Calculated properties

| crystal | space group | method | result |
|---|---|---|---|
| Ca2MgIn2 | C2/m | r2SCAN | C_abs/V of a small sphere in water (400–700 nm) 26 μm²/μm³; C_abs/V of a small sphere in water (700–1350 nm) 5.0 μm²/μm³ |
| triclinic C₁₃H₁₀CdFNO₅ | P-1, #2 | r²SCAN+rVV10 | elastic constant C45 0.9 GPa; elastic constant C46 -2.0 GPa; elastic constant C56 -2.8 GPa |
| triclinic MnC₁₂N₄H₈Se₂Cl₂ | P-1, #2 | r²SCAN+rVV10 | heat of formation -0.1 eV/atom |
| cubic TiTcIrSn | F-43m, #216 | r2SCAN | non-SOC r2SCAN band gap 0.16 eV |
| tetragonal antimony trichloride difluoride | I4, #79 | r²SCAN+rVV10 | shortest Sb–F distance 1.88 Å; shortest Sb–Cl distance 2.29 Å |
| monoclinic Rb₂N₂Te | C2/c, #15 | r²SCAN+rVV10 | heat of formation -0.8 eV/atom |
| monoclinic Sr₂CaIrO₆ | P2₁/c, #14 | r2SCAN | Ir-projected spin moment magnitude from a calculation with spin-orbit coupling 1.10 Bohr magnetons; O-projected spin moment magnitude from a calculation with spin-orbit coupling 0.15 Bohr magnetons |
| BaIrCuGa2 | P4/mmm | r2SCAN | avg. Bader charge (Ba) 1.26 e; avg. Bader charge (Ir) -1.42 e; avg. Bader charge (Cu) -0.19 e; avg. Bader charge (Ga) 0.18 e |